Computed values

formula; case; theory; remark; C 1s binding energy (referenced to the vacuum level of the adsorbate-free surface, calibrated to one measured line) [eV]
amorphous SiO2 with 4.1 OH per nm²; "C atom (in C2H7O2Si; bonded to 3 H and O) of the adsorbed product of the step O-SiMe(OMe)2* + H2O → O-SiMe(OH)(OMe)* + MeOH (earlier: SiMe(OMe)3 binds at O-H and loses OMe as MeOH), coverage 0.69 per nm²"; r2SCAN ΔSCF on r2SCAN+rVV10 geometries; "its lab check passed, but had no case like this; one small patch, and a learned potential made the glass; the surface is metastable, as it has a lower form; the product may have lower forms"; 292.27